{"compound": "MgZn2O3", "space_group": "R3", "system": "at 10 GPa", "method": "GGA-PBEsol", "a [angstrom]": 5.528, "lattice parameter c [angstrom]": 15.13, "D_calc [g/cm3]": 5.053, "mean nearest-neighbour (NN) spacing [angstrom]": 1.929, "minimum first-shell distance around Mg [angstrom]": 1.920, "distance from Mg to its farthest first-shell neighbor [angstrom]": 1.941}
{"compound": "rhombohedral VHf", "space_group": "R-3m, rhombohedral", "method": "MACE-MPA-0 (machine-learned potential)", "average volume per atom [Å³/atom]": 18.2}
{"compound": "3C-silicon carbide", "system": "(111) plane strained biaxially by +3%", "method": "GFN1-xTB (tight binding)", "electron effective mass m* [m0]": 0.44, "lab value": "unstrained SiC (zincblende, F-43m): electron mass 0.31 m_e"}
{"compound": "monoclinic ordered SnS0.75Se1.25", "space_group": "Cm, monoclinic", "method": "r²SCAN+D3(BJ)-ATM", "calculated smallest valence-to-conduction band gap at the same k-point [eV]": 1.039}
{"compound": "Rb3Cl2Br", "space_group": "P-3m1", "method": "PET-OMat-S (machine-learned potential)", "average volume per atom [Å³/atom]": 33.8}
{"compound": "cubic strontium hexaboride (SrB6)", "space_group": "Pm-3m, cubic", "system": "at the lattice parameters of LaB6", "method": "PET-OMAD-S (machine-learned potential)", "frequency of the lowest Γ-point optical mode (negative values denote imaginary frequencies) [cm^-1]": 215.2}
{"compound": "monoclinic NiPtCoFe", "space_group": "Pm, monoclinic", "system": "-1.5% uniaxial strain parallel to [100]", "method": "GGA-PBEsol", "distance from Co to its farthest first-shell neighbor [angstrom]": 2.908}
{"compound": "orthorhombic ordered Sn0.5Ge0.5", "space_group": "Imm2, orthorhombic", "system": "(010) plane strained biaxially by +2%", "method": "PET-OMAD-S (machine-learned potential)", "average volume per atom [Å³/atom]": 29.2}